[HSE06] gallium(III) nitride, complex of Fe replacing Ga and Be replacing Ga, charge -1, spin 5/2, about C1 symmetry, nucleus: Ga with 4 N at 1.94 to 1.96 Å, 3.21 Å from the atom with the most spin, mean of 2 alike (remark: the isotropic part lacks core polarization): ⁶⁹Ga principal hyperfine coupling constant (smallest in magnitude) = 4.71 MHz, intermediate-magnitude principal value of the ⁶⁹Ga hyperfine tensor = 5.49 MHz, ⁶⁹Ga principal hyperfine coupling constant (largest in magnitude) = 7.67 MHz